Calculated properties

According to BLYP, a neutral In vacancy in Sc2In2GaN5 (R-3m) (30-atom cell, from the pure elements) (remark: doubtful: it includes the strain energy of another functional's geometry) has a formation energy of 3.1 eV. According to AM05, neutral C_i in SnSi7C8 (C2) (supercell size: 48 atoms, reference: pure elements) (remark: doubtful: it includes the strain energy of another functional's geometry) has a formation energy of 5.5 eV. At the DFT-r2SCAN level, neutral Ni_Al (10-fold site) in MgNi4Al8 (C2/m) (supercell size: 26 atoms, reference: pure elements) shows a formation energy of -0.2 eV. At the optB86b-vdW level, a neutral Mg vacancy in Mg4Bi3 (I-43d) (28-atom cell, Bi-rich) (remark: doubtful: it includes the strain energy of another functional's geometry) shows a formation energy of 0.7 eV. At the DFT-HSE06 level, neutral Va_C (next to 3 Mo and 3 Zr) in Zr2Ta2MoC5 (C2/m) (supercell size: 30 atoms, reference: pure elements) (remark: doubtful: it includes the strain energy of another functional's geometry) shows a formation energy of -0.3 eV. According to vdW-DF-C09, neutral Au_i in AuCu5Sn3Bi3 (P3m1) (supercell size: 36 atoms, reference: pure elements) (remark: doubtful: it includes the strain energy of another functional's geometry) has a formation energy of -0.1 eV. According to PET-MAD-S 1.6 (machine-learned potential), neutral Ti_Ir in HfTiIr4Zn2 (P4/mmm) (supercell size: 32 atoms, reference: pure elements) has a formation energy of 1.7 eV. At the DFT-PBEsol level, neutral Va_P (site 2 of 3) in In7NP6 (Imm2) (supercell size: 28 atoms, reference: pure elements) shows a formation energy of 2.1 eV. According to DFT (LDA), neutral Ga_As (site 4 of 4) in GaAl3As4 (P3m1) (supercell size: 32 atoms, reference: pure elements) (remark: doubtful: it includes the strain energy of another functional's geometry) has a formation energy of 2.6 eV. According to DFT-HSE06, a neutral Rh vacancy (site 3 of 3) in Ta2Rh5Ni (Pbam) (32-atom cell, from the pure elements) (remark: doubtful: it includes the strain energy of another functional's geometry) has a formation energy of 3.0 eV. According to optB86b-vdW, neutral Va_Sb (site 3 of 3) in Al4AsSb3 (I-42m) (supercell size: 32 atoms, reference: pure elements) (remark: doubtful: it includes the strain energy of another functional's geometry) has a formation energy of 3.3 eV. At the PET-OMat-S (machine-learned potential) level, neutral Va_Sn in BaAgAuSnSe4 (C2) (supercell size: 32 atoms, reference: pure elements) shows a formation energy of 3.8 eV. According to DFT-PBEsol, neutral Va_Cl in NaGeCl3 (R3c) (supercell size: 30 atoms, reference: pure elements) has a formation energy of 3.2 eV. At the r2SCAN+D3(BJ)-ATM level, neutral La_Au in SrLaAuSTe2 (Cmcm) (supercell size: 36 atoms, reference: pure elements) shows a formation energy of -0.3 eV. According to DFT-PBEsol, neutral Cu_i in InGa5As5Sb (Pm) (supercell size: 24 atoms, reference: pure elements) (remark: doubtful) has a formation energy of 1.4 eV. At the PET-OMat-S+D3(BJ) (machine-learned potential) level, a neutral In vacancy (site 1 of 5) in In5AlAs6 (C2) (36-atom cell, from the pure elements) shows a formation energy of 3.1 eV.